Calculated properties

* gaseous AsO2⁺, singlet, cation of: arsenic dioxide: ωB97X-D3(BJ) As–O distance (center to ligand) 1.710 angstrom, bond angle ∠(O–As–O) 54 °
* zinc blende Al0.67Sc0.33N with Zn on 18.8% of the cation sites and compensating vacancies on 6.25% of the N sites, stress-free, one quasi-random Al23Sc16Zn9N45 cell: HSE06 on r2SCAN+rVV10 geometries (remark: this method missed its lab check) theoretical energy band gap (counting any defect levels) 2.2 eV